We ran PET-MAD scaled to r²SCAN, in a cluster expansion on structures that the potential relaxed and DFT didn't on orthorhombic MgPdAl2 in #63 (pair: Al Mg) and found that its disordering temperature by a learned potential's cluster expansion, scaled to DFT is 3489 K, its share of antisites at 1000 K by a learned potential's cluster expansion, scaled to DFT is 0.6 % and its ordering energy by a learned potential's cluster expansion, scaled to DFT is 141 meV per atom.